DFT results

With RPBE on r2SCAN geometries, we obtain for osmium impurity atoms dissolved in WSi<sub>2</sub> (I4/mmm, tetragonal) (rich limits from the elemental reference phases or the onset of spontaneous vacancy formation, neglecting secondary compound phases) (remark: the same calculation in r2SCAN missed its lab check; may not be converged with the cell's size; this route is in doubt) a Q (V_W mechanism, equilibrium, W-rich, from the most stable site) of 9.01 eV and an activation energy for W-vacancy-mediated diffusion at equilibrium under Si-rich conditions, referenced to the most stable site of 8.10 eV.